Simulation summary

HISS gives the (100) surface of perovskite YGaO₃ (film thickness 8.3 Å) a CBM depth below vacuum of 2.73 eV.
DFT (LDA) predicts that Cu₄Cd₂SiGeSe₄Te₄ in P1 (remark: doubtful: it includes the strain energy of another functional's geometry) has a formation energy referenced to the C2 phases of Cu₂CdSiSe₂Te₂ and Cu₂CdGeSe₂Te₂ of 1.119 meV per atom.
DFT (PBEsol) gives BeZnS₂ in Pmc2₁ an enthalpy of formation of -0.95 eV atom⁻¹.
HISS predicts that a neutral La vacancy (site 2 of 3) in La4Sb3O4 in C2 (33-atom cell) has an electronic density of states near the Fermi level (within about 0.4 eV) of 0.219 states/eV per atom.
DFT (PBEsol) predicts that a neutral Te interstitial in Hg₄ZnSeTe₄ in I4̄ (supercell size: 30 atoms, reference: pure elements) has an E_form of 1.58 eV.
MACE-MPA-0 (machine-learned potential) gives V₄Ni₂P₃ in Amm2 (remark: without LO-TO splitting) a maximum zone-center phonon frequency (no LO-TO splitting) of 375 cm⁻¹.
MACE-MPA-0 (machine-learned potential) gives the (001) surface of HfVO₄ in Pmmm (film thickness 10.0 Å) a surface energy γ of 0.41 J/m².
HISS predicts that a neutral La vacancy in La₂Zn₅Al₃ in P4̄m2 (40-atom supercell) has an electronic density of states near the Fermi level (within about 0.4 eV) of 0.351 states/eV per atom.
SCAN+rVV10 predicts that Mg substituting for Sc (site 2 of 2) in ScAl₂N₃ in Cm (substitution level 1/6) has a net magnetic moment of the simulation cell (spin only) of 1 Bohr magnetons and a max. atomic spin moment ms of 0.225 Bohr magnetons.
DD-r²SCANH predicts that a neutral S vacancy in AlPSSe₃ in P1 (36-atom supercell) has a calculated maximum bandgap in the neighbourhood of the Fermi energy of 2.938 eV and a calculated occupied-unoccupied gap of 2.938 eV.
hybrid DFT (HSE06) gives Y₃PdAl₃Si₂ in P6̄2m a calculated VBM–CBM gap of 0.00 eV.
DFT (LDA) gives Sn substituting for Mg in Mg₃Zr₄ in P6₃/m (substitution level 1/12) an electronic density of states near the Fermi level (within about 0.4 eV) of 0.851 states/eV per atom.